TaN (P-62m), B trapped at a vacancy of Ta, the lowest of the inequivalent Ta sites, B next to 2 N, including the vacancy's formation, B taken from B2H6 with release of H2, removed Ta referred to the pure element by r²SCAN (remark: not checked against measurements) -> E<sub>sol</sub> (no ZPE) 4.36 eV, ZPE-corrected solution energy 4.03 eV
cubic BAs, Cl<sub>As</sub>, defect charge of +2 by HSE06 (remark: from a small supercell, whose images affect the defect strongly; rough, as an atom is too loosely held to be harmonic) -> on-site IFC of Cl (softest axis) 4.3 eV/Å², middle eigenvalue of the on-site force-constant matrix of Cl 4.6 eV/Å², on-site IFC of Cl (stiffest axis) 5.0 eV/Å²
W (Im-3m), Pt on W's site at the 1/2⟨111⟩ 71° mixed dislocation, Burgers vector 1/2⟨111⟩, line along ⟨111⟩, glide plane (110), one defect per 8.2 Å of line by PBEsol (remark: the same calculation in r2SCAN missed its lab check) -> defect–dislocation interaction energy, with attraction counted as positive 1.30 eV
prereaction complex for gas-phase formation of In(OH)<sub>2</sub>F and HF from In(OH)F<sub>2</sub> and H<sub>2</sub>O by protonolysis, calculated as a singlet by ωB97M-V//ωB97X-D3(BJ) (remark: not checked against measurements) -> relative enthalpy at 298 K (vs. separated reactants) -87.8 kJ mol⁻¹
hexagonal BN, C<sub>N</sub>-Mg<sub>B</sub> pair, experimental lattice constants, q = 0 by r²SCAN -> N Bader charge (mean of 2 atoms, 1.9 Å from defect centre) -2.10 e, Bader charge of one B atom 2.1 Å from the defect center 2.12 e, Bader charge of one B atom 2.2 Å from the defect center 2.13 e, B Bader charge (mean of 2 atoms, 2.7 Å from defect centre) 2.22 e, N Bader charge (mean of 2 atoms, 2.8 Å from defect centre) -2.22 e, B Bader charge (mean of 2 atoms, 3.0 Å from defect centre) 2.21 e
H-terminated Ge(001)-(2×1) except at the reaction site, reaction SiH3CH3(g) → SiH3* + CH3* (dissociative adsorption; SiH3 goes to the Sn atom and CH3 to the Ge atom) at neighbouring atoms of two dimers in one row (bare Ge and bare Sn), 2.56 nm² supercell by RPBE//r2SCAN+rVV10 (remark: r2SCAN+rVV10 missed its lab check on barriers) -> transition-state energy relative to the adsorbed state 1.47 eV, ΔE<sub>TS</sub> with reactants at infinite separation as reference 1.63 eV, activation energy of the reverse reaction 2.31 eV, overall activation energy, largest rise from any state to a later one 1.63 eV
3C-SiC (F-43m), Pt on Si's site, 3C polytype, charge 0, spin 1, about Cs symmetry, nucleus: C with 3 Si at 1.84 to 1.88 Å and 1 Pt at 2.04 Å, 2.04 Å from the atom with the most spin, mean of 2 alike by HSE06 (remark: the ground state is unsure) -> isotropic HFCC for ¹³C 9.68 MHz, ¹³C anisotropic hyperfine parameter b (A∥ = a + 2b) 7.79 MHz, Voronoi spin population of the atom 0.198 electrons, PAW-sphere s spin population of the atom 0.006 electrons, site-projected net spin of p character (PAW sphere) 0.096 electrons
wurtzite AlN (P6<sub>3</sub>mc), Ni<sub>i</sub>, defect charge +1, spin moment 1 μ<sub>B</sub>, n<sub>def</sub> = 1×10²⁰ cm⁻³, scattering by free carriers excluded, direction-averaged by r2SCAN + T-matrix and Boltzmann transport (remark: this method missed its lab check on dopants that give free carriers; the defect's scattering is probably a little low; leaves out scattering by the defect's spin or reorientation) -> 300 K lattice thermal conductivity with phonon MFPs boundary-limited to 20 nm 27.2 W/mK, 300 K lattice thermal conductivity with phonon MFPs boundary-limited to 100 nm 52.7 W/mK, 300 K lattice thermal conductivity with phonon MFPs boundary-limited to 1000 nm 77.2 W/mK
Ir substituting for Ta in amorphous TaC, site-averaged by r²SCAN (remark: not checked against measurements; a learned potential made the glass; some hops don't start from their lowest state; some hops differ from the host atom's; only 2 sites gave a value; sites were chosen for an easy hop of the host's atom) -> vacancy binding energy, E<sub>b</sub>, with a neighbouring Ta vacancy (positive if attractive) -0.32 eV, E<sub>a</sub>(vacancy hop) − E<sub>a</sub>(Ta self-hop), from barrier difference minus vacancy binding -0.61 eV
polar Pca2₁ HfO<sub>2</sub> with cation-site fractions of 6.25% Y and 6.25% P, fully relaxed Hf<sub>28</sub>Y<sub>2</sub>P<sub>2</sub>O<sub>64</sub> supercell, one special quasi-random structure by r2SCAN+rVV10 (remark: not checked against measurements) -> computed electronic band gap (counting any defect levels) 4.73 eV
GaN(10-10), with one NH2 on each top Ga and one H on each top N, etch step *Ga + *NH + HF(g) + H2O(g) → *Ga-F + *NH-H + H2O(g) (HF splitting its H-F bond over Ga and NH, with H2O as the proton's relay), 0.99 nm² cell by transition-state theory on rev-vdW-DF2//r2SCAN+rVV10 (remark: not checked against measurements; a lower path may exist; the products lie above the transition state) -> log10 k (k in s⁻¹, reaction from the adsorbed state, 25 °C) -28.8, log10 k (k in s⁻¹, reaction from the adsorbed state, 250 °C) -10.7, log10 k (k in s⁻¹, reaction from the adsorbed state, 600 °C) -1.0
Al vacancy near the SiO<sub>2</sub>/Al<sub>0.25</sub>Ga<sub>0.75</sub>N interface, polar faces of Al<sub>0.25</sub>Ga<sub>0.75</sub>N, 3.9 Å inside Al<sub>0.25</sub>Ga<sub>0.75</sub>N from its N-polar (000-1) interface with SiO<sub>2</sub> (interface 2), bonded to 4 N by TASK (remark: one site in one model; a metastable level in HSE06; the defect moves or rebonds away from this site; not converged with the cell's size; the same calculation in HSE06 missed its lab check) -> defect transition level (+3/+2) above E<sub>V</sub> of Al<sub>0.25</sub>Ga<sub>0.75</sub>N 0.74 eV
the gas-phase ligand exchange Sb(N(CH3)2)3 + BH3 → SbH(N(CH3)2)2 + BH2N(CH3)2 by r2SCAN-D4//ωB97X-D3(BJ) (remark: not checked against measurements) -> enthalpy of activation at 298 K (singlet pathway, from separated reactants) -115.9 kJ mol⁻¹
Al<sub>2</sub>Pt (Fm-3m), vacancy-mediated manganese diffusion, substitutional on the Al site, paired with V_Al by r²SCAN -> Bader charge of Mn in the lowest-energy configuration 0.87 e, magnetic moment of Mn in the lowest-energy state 4.04 μB, ΔV<sub>rel</sub> (ground state) -4.3 Å3, shortest Mn-Pt distance in the lowest-energy state 2.58 Å, shortest Mn-Al distance in the lowest-energy state 2.93 Å
amorphous In-Zn oxide (In:Zn = 2:1), In atom (bonded to 5 O and 1 H; to 5 O without the defect; 2.04 Å from the defect) at interstitial H (charge -1; as H on metal; nearest metals Zn at 1.7 Å, In at 2.0 Å, Zn at 2.5 Å, In at 3.1 Å and In at 3.3 Å) by LAK on r2SCAN geometries (remark: such values missed their lab check, which had only other elements; a learned potential made the glass; usually not the lowest form at this charge; includes a lasting rearrangement of the glass) -> ¹¹⁵In quadrupolar coupling constant C_Q 145 MHz
clean Ta(110), surface Ta atom (bonded to H and 10 Ta; level with the adsorbate-free surface's top heavy atom; one of 2 alike) beside the adsorbed product of the step SiHMe3 → SiMe3* + H*, adsorbate coverage of 0.81 per nm² by r2SCAN on r2SCAN+rVV10 geometries (remark: the product may have lower forms) -> Bader effective charge of tantalum in the ground state 0.10 e, Bader charge on Ta in the core-hole state, including the charge of the hole -0.60 e, spread of initial-state Ta 4f7/2 binding-energy shifts over like sites (maximum minus minimum) 0.11 eV
extra oxygen atom in an interstitial position near the boundary between Al<sub>2</sub>O<sub>3</sub> (amorphous) and In<sub>2</sub>O<sub>3</sub>(001) (bixbyite), 2.7 Å into the amorphous Al2O3 from interface 2, bonded to 1 Al + 1 In + 1 O at charge +2, bonded to 3 Al at charge -2, Fermi level at the VBM of bixbyite In2O3, against O2 molecules by r²SCAN (remark: one site in one model; not checked against measurements) -> formation energy for a defect charge of 0 0.76 eV
amorphous InGaZnO<sub>4</sub> cooled from the melt at 3 K/ps, Ga atom (bonded to 4 O; 3.58 Å from the defect) at an O vacancy (charge +2; the missing O was bonded to 1 In, 1 Ga and 1 Zn; nearest metals In at 2.1 Å, Ga at 2.4 Å, Zn at 2.7 Å, Ga at 3.6 Å and Ga at 3.7 Å) by r²SCAN (remark: such values missed their lab check; a learned potential made the glass; includes a lasting rearrangement of the glass; the sign means little, as η is near 1) -> C_Q(⁷¹Ga) -17.0 MHz, quadrupolar asymmetry 0.90
a-Ga-Zn-O (cation ratio Ga:Zn = 5:1), Zn atom (bonded to 4 O; 2.65 Å from the defect) at an O vacancy holding one H (charge -1; as H on metal; the missing O was bonded to 3 Ga; nearest metals Ga at 1.9 Å, Ga at 2.0 Å, Ga at 2.5 Å, Ga at 2.9 Å and Zn at 3.0 Å) by r²SCAN (remark: not checked against measurements; a learned potential made the glass; metals trap two of the electrons; includes a lasting rearrangement of the glass; without the cell's charged background, about 0.2 eV higher per unit of positive charge; with the core hole its sign may differ) -> initial-state ΔBE(Zn 1s) vs. the Zn mean in the defect-free film 0.04 eV, Zn 1s binding energy shift without final-state effects, relative to the same atom in the absence of the defect -0.03 eV
the reaction CH3CH(CH3)OH* → CH3CH(CH3)O* + H* on Rh(111) precovered with 2.5 Me-amd per nm², 1.57 nm² cell, Me-amd: N,N'-dimethylacetamidinate by RPBE//rev-vdW-DF2 (remark: the reactant is unbound in this method, so this means little) -> E<sub>TS</sub> − E<sub>IS</sub>, with the adsorbed reactant as initial state 1.26 eV
wurtzite Al<sub>0.67</sub>Sc<sub>0.33</sub>N(0001) capacitor with short-circuited Mo(110) electrodes, 8 cation planes thick, ordered alloy with zigzag chains of the rarer cation, bcc Mo strained to fit the film, single domain, with Mg in place of all the outermost cations at its top interface, polarized toward the top interface by r2SCAN+rVV10 (remark: the same calculation in HSE06 missed its lab check; an interface reacted) -> φ<sub>Bn</sub> at the interface where P points from the electrode into the film 0.81 eV, electron barrier height for polarization directed toward the interface 1.01 eV, hole injection barrier at the electrode from which the polarization points away 2.37 eV, p-type SBH (polarization into the interface) 2.18 eV
monoclinic ZrO<sub>2</sub> (P2<sub>1</sub>/c), C<sub>O</sub>-Si<sub>Zr</sub> pair, charge -1, spin 1/2, on the O site with 4 Zr at a mean 2.21 Å, about C1 symmetry, nucleus: O with 3 Zr at 2.03 to 2.13 Å, 2.71 Å from the atom with the most spin by DD-PBE0 on HSE06 geometries (remark: this charge is never the stable one) -> isotropic hyperfine interaction with the oxygen-17 nucleus -7.00 MHz, anisotropic ¹⁷O hyperfine coupling constant b (A∥ = a + 2b) -2.36 MHz, C<sub>Q</sub>(¹⁷O) -1.12 MHz, Voronoi spin population of the atom 0.016 electrons
initially bare ZrN(100), after replacing 1.2 N per nm² by 3 Cl each, 0.84 nm² supercell by RPBE//r2SCAN+rVV10 -> work function 4.39 eV, change in surface work function compared with the surface before modification 2.26 eV
titanium-doped InP (F-43m) with a dopant concentration of 6.1×10²⁰ atoms/cm³ (3.12% of the indium replaced), periodic supercell, dopant charge state q = 0, undoped r2SCAN+rVV10 cell parameters, site point group -42m by r²SCAN (remark: not checked against measurements; another form is close in energy, and other methods may prefer it) -> computed shift in band-gap energy when only the dopants' lattice strain is included 0.021 eV